Simulation summary

Mg4CdTe5 (P3m1, trigonal), I_i defect / r2SCAN+rVV10 / I–host binding energy for a single guest atom -1.72 eV / partial atomic volume of a single added I atom 36.5 Å³ / I-induced change in net cell magnetic moment (one atom added) 1 μ_B
Ba2Y2O5 (C2/m), interstitial I / r2SCAN (remark: for that concentration alone, with the framework broken) / I–host binding energy for a single guest atom -2.62 eV
CaLu2O4 (Pnma, orthorhombic), I_i defect / r2SCAN (remark: with the framework broken) / I–host binding energy for a single guest atom -6.59 eV